Computed values

Calculations on HgMn5Cl12 (C2/m, monoclinic) with r²SCAN+U+rVV10 yield a magnetization M of 0.28 μB/atom.
Calculations on KAlBr6 (P1, triclinic) with r²SCAN+rVV10 yield an Al quadrupolar coupling constant C_Q (absolute value) of 3.30 MHz and a highest ν_NQR(Al) of 0.923 MHz.
With DFT-r2SCAN, we obtain for Ba2Pt4CuSb3 (P-4m2, tetragonal) an unscreened free-carrier plasma energy ħω_p of 4.00 eV, a lowest of the three principal unscreened plasma energies of 2.98 eV, a lowest plasmon energy ħω_pl of 12.23 eV, a solar-weighted absorptance of an optically thick sample of 48 %, a luminous transmittance T_lum for a 10 nm thin film of 31 % and a hyperbolic bandwidth of 0.00 eV.
Calculations on La4SnSbS2 (P2/m, monoclinic) with r²SCAN+rVV10 yield a ρ × λ (worst axis) of 32.4 ×10⁻¹⁶ Ω m².